Simulation summary

scandium on the Al sublattice at the Σ5 (210)[001] symmetric tilt grain boundary in L1₂-ordered Al3Sc (2.68 solute atoms per nm²) was studied in LAK + Landauer transport (remark: the same calculation in r2SCAN missed its lab check on pure metals' clean boundaries; may not be converged), where its solute-induced increase in specific grain boundary resistance equals 0.55 fΩ m², its resistance–area product (RA) equals 2.11 fΩ m², its mean electron reflectance equals 54.8 % and its Landauer conductance per unit area equals 0.2598 ×10¹⁵ S/m².

F at the Σ7 (21-30)[0001] STGB in hcp Ru (substituting for Ru, 1.64 solute atoms per nm²) was studied in PBEsol + Landauer transport (remark: the same calculation in r2SCAN missed its lab check on pure metals' clean boundaries), where its solute-induced increase in specific grain boundary resistance equals 0.074 fΩ m², its resistance–area product (RA) equals 0.654 fΩ m², its mean electron reflectance equals 48.9 % and its Landauer conductance per unit area equals 0.7466 ×10¹⁵ S/m².

F at the Σ3(111)[1-10] symmetric tilt CTB of fcc Cu (substituting for Cu, 6.02 solute atoms per nm²) was studied in LAK + Landauer transport (remark: the same calculation in r2SCAN missed its lab check on pure metals' clean boundaries; the solute hardly binds there; the solute's site lies off the boundary plane; may not be converged), where its solute-induced increase in specific grain boundary resistance equals 1.22 fΩ m², its resistance–area product (RA) equals 1.25 fΩ m², its mean electron reflectance equals 58.2 % and its Landauer conductance per unit area equals 0.4663 ×10¹⁵ S/m².

Within r2SCAN + Landauer transport, Co substituting for Si at the Σ11 (113)[1-10] symmetric tilt grain boundary in fluorite CoSi2 (2.13 solute atoms per nm²) (remark: this method missed its lab check on pure metals' clean boundaries; what a magnetic solute adds depends strongly on the functional; the functionals differ on the solute's moment; may not be converged) is found to have a solute-induced increase in specific grain boundary resistance of -0.45 fΩ m², a resistance–area product (RA) of 1.54 fΩ m², a mean electron reflectance of 55.2 % and a Landauer conductance per unit area of 0.3593 ×10¹⁵ S/m².

Within LAK + Landauer transport, Sn substituting for Mo at the (112)[1-10] symmetric tilt grain boundary in C11b MoSi2 (1.22 solute atoms per nm²) (remark: the same calculation in r2SCAN missed its lab check on pure metals' clean boundaries; may not be converged; sensitive to the cell, as the crystal has few channels) is found to have a solute-induced increase in specific grain boundary resistance of -5.6 fΩ m², a resistance–area product (RA) of 10.7 fΩ m², a mean electron reflectance of 55.5 % and a Landauer conductance per unit area of 0.05173 ×10¹⁵ S/m².

F at the Σ7(321)[-111] symmetric tilt GB in fcc Rh (substituting for Rh, 1.23 solute atoms per nm²) was studied in r2SCAN + Landauer transport (remark: this method missed its lab check on pure metals' clean boundaries; may not be converged), where its solute-induced increase in specific grain boundary resistance equals 0.023 fΩ m², its resistance–area product (RA) equals 0.526 fΩ m², its mean electron reflectance equals 54.9 % and its Landauer conductance per unit area equals 1.043 ×10¹⁵ S/m².

F at the Σ = 5 (310)[001] symmetric tilt grain boundary in bcc Mo (interstitial, 1.27 solute atoms per nm²) was studied in PBEsol + Landauer transport (remark: the same calculation in r2SCAN missed its lab check on pure metals' clean boundaries; may not be converged), where its solute-induced increase in specific grain boundary resistance equals 0.13 fΩ m², its resistance–area product (RA) equals 0.766 fΩ m², its mean electron reflectance equals 49.2 % and its Landauer conductance per unit area equals 0.6426 ×10¹⁵ S/m².

O at the asymmetric 52.2° grain boundary (3 -4 0)/(2 -11 10) (Σ75) in fcc Ir (lowest arrangement found, 5.41 solute atoms per nm²) was studied in PBEsol + Landauer transport (remark: the same calculation in r2SCAN missed its lab check on pure metals' clean boundaries; the solute changed the boundary's structure; a lower structure may exist), where its solute-induced increase in specific grain boundary resistance equals 0.113 fΩ m², its resistance–area product (RA) equals 0.686 fΩ m², its mean electron reflection probability for incidence from the (3 -4 0) grain equals 58.7 %, its mean electron reflection probability for incidence from the (2 -11 10) grain equals 58.1 % and its Landauer conductance per unit area equals 0.8511 ×10¹⁵ S/m².